crystal & symmetry & case & functional & result \\
\hline
Hf3ZrSe8 & - & sheet, +2.25% biaxial strain in its plane & PBE & E_strained − E_unstrained 9.907 meV/atom; average in-plane stress (tensile positive) 1.667 N/m \\
Ga3PAs2 & No. 156 & +2.25% shear strain between [0001] and [1-100] & GFN1-xTB (tight binding) & E_strained − E_unstrained 1.025 meV/atom; shear stress σs 0.620 GPa \\